| Compound | Space group | Theory | Mass that the first step gives off as H2 [%] |
|---|---|---|---|
| K6MgH8 | Fm-3m | r2SCAN | 1.51 |
| BaPtH6 | R-3m | r2SCAN | 0.60 |